{"formula": "cubic strontium stannate", "sg": "Pm-3m", "case": "(111) plane strained biaxially by +3%", "xc": "HSE03", "mean electron mass [electron masses]": 0.21}
{"formula": "intermetallic Y3Ru2In", "sg": "P4/mmm", "case": "+1% axial strain in the [100] direction", "xc": "HSE06", "volume [Å³ per atom]": 21.9}
{"formula": "intermetallic TiCoNiZn", "sg": "F-43m", "xc": "HSEsol", "volume [Å³ per atom]": 11.7}
{"formula": "calcium silver sulfide (CaAgS2)", "sg": "P4/mmm", "xc": "SevenNet-l3i5 (machine-learned potential)", "elastic constant C44 [GPa]": 14.12, "Poisson's ratio (Hill average)": 0.337, "longitudinal speed of sound in a polycrystal [km/s]": 5.006, "transverse speed of sound in a polycrystal [km/s]": 2.480, "elastic Debye temperature [K]": 300.1}